Computed values

r2SCAN+rVV10//rev-vdW-DF2 run on reaction Ir(EtCp)(chd)* + O* → Ir(chd)* + cyclo[C(CH2CH3)(O)CHCHCHCH]* on Ir(100), chd: 1,3-cyclohexadiene (remark: this method puts whole depositions too far uphill; an adsorbed state has a lower form, perhaps behind a barrier) finished: energy change of the surface reaction, each species adsorbed on its own = -3.81 eV
PBE0-D3(BJ) on r2SCAN+rVV10 geometries run on OSG (SiCOH) with a Si-CH₂-Si to Si-O-Si ratio of 1:3 (Si₃₂C₁₆O₄₈H₃₂ cell), reaction Si-C + HBr → Si-Br + H-C of one molecule with one Si-C bond, one bond chosen for product stability, 1.87 Å long, coordination 2 O + 2 C at the attacked Si and 2 H + 2 Si at the leaving C, angles to the bond at that C 103°, 114°, 116° (remark: the same calculation in r2SCAN+rVV10 missed its lab check on reaction energies; the glass is a bond-switching model) finished: ΔE_rxn (vs. free molecule + empty glass, negative = favourable) = -1.20 eV